Calculated properties

r2SCAN, with HSE06's ε∞ gives Fe6Co7Ni10Si7O40 (space group No. 8) a maximum longitudinal piezoelectric voltage coefficient of 7.1 mV m/N, a max. k_t² of 0.1 %, a largest squared coupling factor of the thickness-shear mode of 0.1 % and a maximum piezoelectric energy-harvesting FOM (e31,f)²/(ε_0ε_r) of 0.1 GPa.